Compound; Symmetry; System; Method; Result
CaIrO3; Cmcm; Sb substituting for Ir, 1 in 6; PBEsol; N(E) within ~0.4 eV of EF 0.429 states/eV per atom
Y₂Ir₃Ga intermetallic; R3̄m, No. 166; Ge on the Ga site (GeGa), 1 of 4 replaced; PBEsol; N(E) within ~0.4 eV of EF 0.627 states/eV per atom
Pd9NiSn2; P4/mmm; Cd substituting for Pd (site 2 of 4), 2.78% Cd; PBEsol; "N(E) within ~0.4 eV of EF 0.985 states/eV per atom; spin polarization near the Fermi level -19.09 %; largest single-site spin moment (m_max) 0.558 μ_B"
Ag₅Cu₂Au intermetallic; Pmm2, No. 25; -; PBEsol; "N(E) within ~0.4 eV of EF 0.274 states/eV per atom; formation energy referenced to the Pmm2 phases of Ag₅Cu₃ and Ag₅Au₃ -15.02 meV/atom"
WAl₁₂ intermetallic; Im3̄, No. 204; Ti on the Al site (TiAl), dopant: Ti, 8.33%; r²SCAN+SOC; N(E) within ~0.4 eV of EF 0.454 states/eV per atom
YScZn6; P4/mmm; Ga substituting for Zn (next to 8 Zn), 1 in 24; r2SCAN; N(E) within ~0.4 eV of EF 0.296 states/eV per atom
cobalt nickel antimonide CoNi₂Sb; P4/mmm, No. 123; neutral interstitial C (Cᵢ), calculated in a cell of 32 atoms; r²SCAN+rVV10; N(E) within ~0.4 eV of EF 0.742 states/eV per atom
La8RuIrPt2; P2/m; Au substituting for Pt, 1 in 8; vdW-DF2; N(E) within ~0.4 eV of EF 1.084 states/eV per atom
tin germanide SnGe₁₅; P4̄2m, No. 111; -; PBEsol; N(E) within ~0.4 eV of EF 0.055 states/eV per atom
C15 Cr₂Nb; -; Sb on the Nb site (SbNb), 1 of 8 replaced; r2SCAN; N(E) within ~0.4 eV of EF 0.907 states/eV per atom
Sc₂Ru₃Ni intermetallic; R3̄m, No. 166; -; HSE06; N(E) within ~0.4 eV of EF 0.462 states/eV per atom
tantalum tungsten molybdenum sulfide Ta₂WMoS₈; P6̄m2, No. 187; Nb on the W site (NbW), 1 of 4 replaced; MS1; N(E) within ~0.4 eV of EF 0.397 states/eV per atom
La₅Ru₂Au intermetallic; Fmmm, No. 69; neutral Ru vacancy defect (VRu), calculated in a cell of 32 atoms; PBEsol; N(E) within ~0.4 eV of EF 1.024 states/eV per atom
cobalt ruthenium phosphide CoRuP₂; P2₁/m, No. 11; neutral P-on-Ru antisite defect (PRu), calculated in a cell of 32 atoms; vdW-DF-cx; N(E) within ~0.4 eV of EF 0.490 states/eV per atom
BiTi₄N₂S; P6̄m2, No. 187; neutral Ti vacancy defect (VTi) (site 2 of 2), calculated in a cell of 32 atoms; HSE06; N(E) within ~0.4 eV of EF 0.413 states/eV per atom
Rh₄GaAl₃ intermetallic; P4/mmm, No. 123; -; HSE06; N(E) within ~0.4 eV of EF 0.216 states/eV per atom